DFT results

Calculations on the (100) surface of TiPdNiAu [I-4m2] (5.8 Å film) with PBEsol yield a work function Φ of 4.5 eV.